Computed values

Q: What does GGA-PBE give for the (1 0 0) TiAl2 surface (space group #65) (3.9 Å thick layer)?
A: The density of states within about 0.2 eV of the Fermi level is 0.772 states/eV per atom.

Q: What does AM05 give for the (1 1 0) CsCl-type LuAu surface (5.0 Å thick layer)?
A: The density of states within about 0.2 eV of the Fermi level is 0.553 states/eV per atom.

Q: What does GGA-PBEsol give for nickeline (nickel monoarsenide) (space group #194)?
A: The density of states within about 0.2 eV of the Fermi level is 0.555 states/eV per atom and the mean Fermi velocity is 5.843 10⁵ m/s.

Task: estimate the r²SCAN result for a 2D sheet of Cr2SbBr2I (space group #25) (number of layers: 2) (remark: doubtful).
Answer: density of states within about 0.2 eV of the Fermi level 0.430 states/eV per atom

Task: estimate the GGA-PBEsol result for the (010) surface of NbW2Mo2 (space group Fmm2) (9.0 Å film).
Answer: density of states within about 0.2 eV of the Fermi level 0.830 states/eV per atom

Task: estimate the GGA-PBE result for face-centered cubic elemental tin.
Answer: density of states within about 0.2 eV of the Fermi level 0.547 states/eV per atom and mean Fermi velocity 14.54 10⁵ m/s

Task: estimate the DFT-LDA result for a 2D sheet of NbWS3Se (space group #8) (1 layer thick).
Answer: density of states within about 0.2 eV of the Fermi level 0.479 states/eV per atom

Q: What does GGA-PBE give for a (111) film of Ni3Fe (about 8 Å thick, with Pd for the outermost Ni)?
A: The density of states within about 0.2 eV of the Fermi level is 0.778 states/eV per atom and the largest spin moment on one atom is 2.987 μB.

Task: estimate the GGA-PBE result for a (110) slab of YPbPS (film thickness ~12 Å, plane indexed on the ordered lattice) (remark: doubtful).
Answer: density of states within about 0.2 eV of the Fermi level 0.071 states/eV per atom

Task: estimate the vdW-DF2 result for the (1 1 0) B2 NiMn surface (8.1 Å thick layer).
Answer: density of states within about 0.2 eV of the Fermi level 0.560 states/eV per atom, spin polarisation near the Fermi level -31.50 % and largest spin moment on one atom 3.810 μB

Task: estimate the GGA-PBEsol result for TiN (titanium(III) nitride) (space group #194).
Answer: density of states within about 0.2 eV of the Fermi level 0.367 states/eV per atom and mean Fermi velocity 4.831 10⁵ m/s

Task: estimate the GGA-PBEsol result for the (1 1 0) RuNiAl2 surface (space group #123) (8.4 Å thick layer).
Answer: density of states within about 0.2 eV of the Fermi level 0.549 states/eV per atom

Q: What does GGA-PBE give for the (10-10) Ba2TiNbS6 surface (space group #164) (17.3 Å thick layer)?
A: The density of states within about 0.2 eV of the Fermi level is 0.107 states/eV per atom.

Q: What does BLYP give for NiAgCu2 (space group #11)?
A: The density of states within about 0.2 eV of the Fermi level is 0.492 states/eV per atom.

Task: estimate the DFT-LDA result for the (1 0 0) RuNiGe2 surface (space group #4) (14.1 Å thick layer).
Answer: density of states within about 0.2 eV of the Fermi level 0.433 states/eV per atom

Q: What does RPBE give for the (10-10) CoCu surface (space group #194) (4.3 Å thick layer)?
A: The density of states within about 0.2 eV of the Fermi level is 0.791 states/eV per atom, the spin polarisation near the Fermi level is -60.40 % and the largest spin moment on one atom is 1.708 μB.